Computed values

Calculations on the second transition state in the aqueous oxidation of the Si-Si bond of Si(OH)3-SiH2PH2 (a cluster model of phosphorus-doped silicon) by HO2⁻ (3 further explicit waters, etchant at 1 mol/L, multistep oxidation; at this point: Si-O forms, Si-Si breaks, O-O breaks and H transfer) with B3LYP-D4/C-PCM yield a distance between the central Si and the leaving Si of 2.477 Å and a magnitude of the imaginary vibrational frequency of 466 cm⁻¹.
Calculations on the second intermediate in the aqueous oxidation of the Si-Si bond of Si(OH)3-SiH2PH2 (a cluster model of phosphorus-doped silicon) by peracetic acid (3 further explicit waters, etchant at 1 mol/L, multistep oxidation; at this point: adduct) with B3LYP-D4/C-PCM yield a distance between the central Si and the leaving Si of 2.360 Å.
With ωB97X-D3(BJ), we obtain for the oxidative addition of Si₂H₆ at the Rh centre of Rh(Me-amd)(CO)₂ in the gas phase to yield Rh(Me-amd)(SiH₃)₂(CO)₂ (Me-amd: N,N'-dimethylacetamidinate) a product Si-Si distance (bond broken in the reaction) of 3.06 Å, a Mayer BO of the ruptured Si-Si bond at the product geometry of 0.10, a d(Rh–Si) of the new bond in the product of 2.34 Å and a Hirshfeld charge at the Rh center of the product of 0.25 e.
With B3LYP-D4/C-PCM, we obtain for the second intermediate in the aqueous cleavage of the Si-Si bond of Si(NH2)3-SiH3 (a cluster model of silicon-rich nitride) by OH⁻ (3 further explicit waters, etchant at 1 mol/L, associative path; at this point: with the bond broken and a new group on the center) a distance between the central Si and the leaving Si of 4.360 Å, a new-bond length d(Si–O) of 1.650 Å and a ∠(new ligand–central atom–leaving group) of 41 °.